[PBE] hexagonal Hg2 Ho1 (P6/mmm, No. 191): formation energy = -0.40 eV/atom
[r²SCAN] orthorhombic As1 Ir1 Mn1 (Pnma, No. 62): net magnetic moment = 1.33 μB/atom
[r2SCAN+rVV10 with independent particles and HSE06's gap, at long wavelengths] trigonal ordered ZrI₀.₅Br₁.₅ (P3m1, No. 156), gap: HSE06, wavelength: 589, thickness: 500: long-wave refractive index by independent particles = 3.11, long-wave birefringence by independent particles = 0.963
[r²SCAN] rhombohedral As2 Sn2 Sr1 (R-3m, No. 166): formation energy = -0.63 eV/atom
[r2SCAN+rVV10] cubic Br6 Cs2 Na1 Ti1 (Fm-3m, No. 225): formation energy = -1.81 eV/atom
[DD-r2SCANH with spin-orbit coupling] orthorhombic Cs1 F5 Hf1 (Pnma, No. 62): calculated band gap = 12.89 eV
[PBE] Heusler Ru₂FeSi: net magnetic moment = 0.97 μB/atom
[r2SCAN+U] MnGaO2(OH)2 (Fdd2): volume = 8.1 Å³/atom
[r²SCAN] YCoAl2 (Cmcm): shear modulus = 52 GPa, Young's modulus = 131 GPa
[r2SCAN+U] monoclinic Al1 Cr1 Li2 O4 (Pc, No. 7): largest atomic moment = 2.37 μB, magnetisation = 0.00 T, lead of parallel spins over the best other order = -95.1 meV per magnetic atom
[r2SCAN+U] orthorhombic Cr1 O3 Sb1 (Pnma, No. 62): weak magnetisation μ0M = 36.9 mT
[r²SCAN] tetragonal La1 Pt2 (I4₁/amd, No. 141): net magnetic moment = 0.00 μB/atom
[r2SCAN+rVV10] tetragonal O4 Pd1 V1 (I4₁md, No. 109): density = 6.03 g/cm³, energy above competing phases = 60 meV/atom, cohesive energy = 5.09 eV/atom
[r2SCAN+U] tetragonal Ba1 O7 U2 (I4₁/amd, No. 141): formation energy = -3.32 eV/atom; vs experimental value: formation enthalpy = -3237.2 kJ/mol (298.15 K, solution calorimetry)
[HSE06] LaBe2H7 (P1): calculated band gap = 3.90 eV
[HSE06] stibnite-type BiSbSe₃: calculated least direct gap = 1.34 eV
[PBE] hexagonal Bi2 Si1 Zr6 (P-62m, No. 189): net magnetic moment = 0.00 μB/atom
[r²SCAN] orthorhombic Ca1 Mo2 O7 (Cmme, No. 67): net magnetic moment = 0.00 μB/atom
[r2SCAN+rVV10] triclinic Sb1 Te2 Tl1 (P-1, No. 2): formation energy = -0.21 eV/atom
[r²SCAN] tetragonal K1 Rb2 Se4 Ta1 (I-42m, No. 121): formation energy = -1.32 eV/atom
[r²SCAN] trigonal Al2 Au2 U1 (P-3m1, No. 164): formation energy = -0.36 eV/atom
[HSE06] LiRuF4 (P21/c): calculated least direct gap = 2.86 eV
[r²SCAN] monoclinic Bi1 O7 Re1 Te1 (P2₁, No. 4): volume = 16.8 Å³/atom
[r2SCAN+U] trigonal F6 Na2 Ni1 (P321, No. 150): formation energy = -2.32 eV/atom
[r²SCAN] orthorhombic Mg2 Mo1 N3 (Cmcm, No. 63): density = 4.41 g/cm³, energy above competing phases = 134 meV/atom, cohesive energy = 4.79 eV/atom, states at Fermi level = 0.16 per eV per atom
[DD-r2SCANH] tetragonal H2 K1 O4 P1 (I-42d, No. 122): calculated band gap = 10.34 eV; vs experimental value: band gap = 7.0 eV (298 K)
[r²SCAN] Sr2YRuO6 (P1): formation energy = -2.66 eV/atom
[r²SCAN] Na6CdCl8 (Fm-3m): net magnetic moment = 0.00 μB/atom
[PBE] PuSnAsP (P4/nmm): volume = 24.1 Å³/atom
[r²SCAN] KTl (R32): density = 4.56 g/cm³, energy above competing phases = 56 meV/atom, cohesive energy = 1.59 eV/atom, states at Fermi level = 0.40 per eV per atom
[r²SCAN] tetragonal Cu6 Na1 Sn2 (P4/mmm, No. 123): volume = 17.0 Å³/atom
[r2SCAN+U+rVV10] monoclinic B1 F6 Mn1 (P2₁, No. 4) (remark: the magnetic order is undecided): net magnetic moment = 0.50 μB/atom